First-principles data

r2SCAN+U gives cubic PdNiF₆ (Fm-3m, no. 225) a density ρ of 3.96 g/cm3.
r²SCAN gives orthorhombic Al₃V₂Ti₂ (Cmmm, no. 65) a density ρ of 4.39 g/cm3.
r²SCAN predicts that tetragonal Zr₃Si (I4/mmm, no. 139) (remark: elastically unstable) has a density ρ of 6.18 g/cm3.
r²SCAN gives YAlSn (I41md) a density ρ of 5.33 g/cm3.
r²SCAN gives monoclinic AgIrBa₅ (C2/c, no. 15) a density ρ of 4.58 g/cm3.
r²SCAN gives monoclinic Ir₃CaBa₂O₁₂ (C2/m, no. 12) a density ρ of 7.16 g/cm3.
r²SCAN gives Sc4FeZn (C2/c) (remark: elastically unstable) a density ρ of 4.05 g/cm3.
r2SCAN+rVV10 gives monoclinic C₁₁H₁₀AgN₃O₃ (P2/c, no. 13) a density ρ of 2.08 g/cm3.
r2SCAN+rVV10 predicts that trigonal ordered InSe₀.₅S₀.₅ (P3m1, no. 156) (remark: elastically unstable) has a density ρ of 4.39 g/cm3.
r2SCAN+U predicts that tetragonal MnSr₂TeO₆ (I4/m, no. 87) has a density ρ of 5.79 g/cm3.
r²SCAN gives rhombohedral In₂Au₂Pd (R-3m, no. 166) (remark: elastically unstable) a density ρ of 13.2 g/cm3.
r2SCAN+U gives tetragonal Ni₂CuF₆ (P4₂/mnm, no. 136) (remark: elastically unstable) a density ρ of 4.90 g/cm3.
r2SCAN+U gives trigonal PtNiBa₂O₆ (P-3m1, no. 164) (remark: elastically unstable) a density ρ of 7.25 g/cm3.
r2SCAN+rVV10 gives CdBi2 (I4/mmm) (remark: elastically unstable) a density ρ of 9.41 g/cm3.
r²SCAN gives orthorhombic CoFeTa₂ (Amm2, no. 38) a density ρ of 14 g/cm3.
r2SCAN+U predicts that monoclinic VK₃F₆ (C2/m, no. 12) (remark: elastically unstable) has a density ρ of 2.83 g/cm3.
r2SCAN+U gives orthorhombic NiEu₂RaO₅ (Immm, no. 71) a density ρ of 8.50 g/cm3 and an energy of formation including the spin-orbit interaction of -2.698 eV per atom.
r2SCAN+rVV10 gives trigonal CuBiP₂Se₆ (P-31c, no. 163) a density ρ of 5.45 g/cm3.
r²SCAN gives orthorhombic Cu₃Sr₂O₅ (Immm, no. 71) a density ρ of 5.99 g/cm3.
r²SCAN predicts that monoclinic PtZnF₅ (C2/c, no. 15) has a density ρ of 5.97 g/cm3.
r²SCAN predicts that hexagonal Co₆LaGe₆ (P6/mmm, no. 191) has a density ρ of 8.48 g/cm3.
r²SCAN gives orthorhombic Ru₅MnTa₆ (Immm, no. 71) a density ρ of 14.7 g/cm3.
r²SCAN predicts that tetragonal Pd₃Ni (I4/mmm, no. 139) has a density ρ of 11.1 g/cm3.
r²SCAN gives orthorhombic In₅Ge (Cmmm, no. 65) a density ρ of 7.03 g/cm3.
r²SCAN gives RbMnO4 (Pnma) a density ρ of 3.31 g/cm3. In experiments on it, the density is 3.325 g/cm³ (298 K).
r2SCAN+U gives tetragonal MnK₃O₄ (I-42m, no. 121) (remark: elastically unstable) a density ρ of 2.68 g/cm3. When MnK3O4 (phase not stated) is measured, the density is 2.78 g/cm³.
r²SCAN gives Cu4Au5Ge (P4/mmm) a density ρ of 14.3 g/cm3.
r2SCAN+U gives monoclinic CoLiPO₄ (C2/c, no. 15) a density ρ of 3.89 g/cm3.
r²SCAN predicts that trigonal PdZnCuF₆ (P-31c, no. 163) has a density ρ of 5.30 g/cm3.
r²SCAN predicts that La2YIr (Pnma) has a density ρ of 7.63 g/cm3.
r2SCAN+U gives NiPrO₃ perovskite (Pnma, no. 62) a density ρ of 7.31 g/cm3.
r2SCAN+U gives Cu5Mn2O2(PO4)4 (C2) a density ρ of 4.27 g/cm3.